DFT results

LaRhPdP2 (P4/nmm) by PBEsol -> lowest zone-center optical phonon frequency (negative if imaginary) 88.12 cm-1
Pt5Al (P-62m) by PET-OMat-S (machine-learned potential) -> lowest zone-center optical phonon frequency (negative if imaginary) 36.85 cm-1
VFePtPd (I-4m2) by PBEsol (remark: doubtful) -> lowest zone-center optical phonon frequency (negative if imaginary) 134.4 cm-1
MnRuNiGa (F-43m) by MACE-MPA-0 (machine-learned potential) -> lowest zone-center optical phonon frequency (negative if imaginary) 185.5 cm-1
Sc3RhAl3Sn2 (P-62m) by PBEsol -> lowest zone-center optical phonon frequency (negative if imaginary) 116.5 cm-1
Sc3NiAu2 (P-3m1) by PBEsol -> lowest zone-center optical phonon frequency (negative if imaginary) 20.86 cm-1
Ta2W3 (P4/mmm) by EAM (force field) -> lowest zone-center optical phonon frequency (negative if imaginary) 52.94 cm-1
K2PdF3Br (Amm2) by SevenNet-l3i5 (machine-learned potential) -> lowest zone-center optical phonon frequency (negative if imaginary) 34.37 cm-1
MgLaNi2P2 (P-3m1) by PET-OMat-S (machine-learned potential) -> lowest zone-center optical phonon frequency (negative if imaginary) 117.1 cm-1
perovskite RbCuF3 (I4/mcm) by PBEsol -> lowest zone-center optical phonon frequency (negative if imaginary) 95.72 cm-1
CaPd2Sn (Pmmn) by PBEsol -> lowest zone-center optical phonon frequency (negative if imaginary) 73.40 cm-1
CaRh2Al2 (P4/mbm) by PBEsol -> lowest zone-center optical phonon frequency (negative if imaginary) -29.00 cm-1
AgAl5 (P-3m1) by PET-OMAD-S (machine-learned potential) -> lowest zone-center optical phonon frequency (negative if imaginary) 63.91 cm-1
Ti2Co6B (Fm-3m) by PBEsol -> lowest zone-center optical phonon frequency (negative if imaginary) 159.0 cm-1
TaW4Mo (P-3m1) by EAM (force field) -> lowest zone-center optical phonon frequency (negative if imaginary) 130.4 cm-1
Pd2Cu2Sn (C2/m) by MACE-MPA-0 (machine-learned potential) -> lowest zone-center optical phonon frequency (negative if imaginary) 88.38 cm-1
Sc3IrGa5 (P-62m) by PET-MAD-S 1.6 (machine-learned potential) -> lowest zone-center optical phonon frequency (negative if imaginary) 108.9 cm-1
BaLaTe2 (R-3m) by PBEsol -> lowest zone-center optical phonon frequency (negative if imaginary) 86.13 cm-1
NaSr3Sb2H (Immm) by SevenNet-0 (machine-learned potential) -> lowest zone-center optical phonon frequency (negative if imaginary) -287.0 cm-1
La5Ir2Zn5 (C2/m) by PET-OMat-S (machine-learned potential) -> lowest zone-center optical phonon frequency (negative if imaginary) 45.17 cm-1
MgBeSe2 (Cm) by PET-MAD-S 1.6+D3(BJ) (machine-learned potential) -> lowest zone-center optical phonon frequency (negative if imaginary) 63.86 cm-1
MgSnCoF6 (P312) by PBEsol -> lowest zone-center optical phonon frequency (negative if imaginary) 92.81 cm-1
HfNi2B2 (I4/mmm) by PBEsol -> lowest zone-center optical phonon frequency (negative if imaginary) 162.2 cm-1
Nb4SnC2S (P-6m2) by PET-OMat-S (machine-learned potential) -> lowest zone-center optical phonon frequency (negative if imaginary) 81.26 cm-1